Computed values

the gas-phase dissociative ionization e⁻ + GaMe(iPr) → Ga(iPr) + CH3⁺ + 2 e⁻ was studied in ωB97M-V//ωB97X-D3(BJ) (remark: not checked against measurements), where its minimum energy thermochemically required for the reaction at 0 K equals 11.16 eV.

SiH3Cl adsorbed on bare Cu(111) (coverage 1.14 per nm², intact) was studied in r2SCAN+rVV10 (remark: at best metastable, as a reacted form is lower in r2SCAN+rVV10), where its surface preparation energy (distortion to the adsorption geometry) equals 0.06 eV, its deformation energy of the adsorbate equals 1.61 eV, its adsorbate-slab interaction energy, excluding deformation energies equals -2.40 eV, its nonlocal vdW term of the adsorption energy equals -0.35 eV, its adsorption-induced change in zero-point energy equals -0.05 eV and its maximum harmonic frequency of the adsorbate equals 2226 cm-1.

vapor-phase Pd(OAc)<sub>2</sub> splitting into neutral Pd(OAc) and OAc fragments was studied in B2GP-PLYP-D3(BJ)//ωB97X-D3(BJ) (remark: not checked against measurements), where its dissociation energy at 0 K equals 3.43 eV.

TiI adsorbed on Si-terminated C54-TiSi2(111) precovered with 8.8 Si per nm² (1.36 nm² cell) was studied in optB88-vdW//rev-vdW-DF2 (remark: the same calculation in rev-vdW-DF2 missed its lab check on clean surfaces), where its formation energy (reference species: Ti(s), HI(g), H<sub>2</sub>(g)) equals -2.54 eV and its change in adsorbate binding energy from the clean surface (positive = weakened, negative = strengthened) equals -0.05 eV.